DFT results

We ran mBJ on LuCd2SbO6 (C2/m) (in the Ca2LuSbO6 lattice) and found that its calculated min. direct gap is 3.499 eV.

We ran optB86b-vdW on Na2TlNbO4 (I-42m) (-1% biaxial strain in the (110) plane) and found that its calculated min. direct gap is 3.600 eV.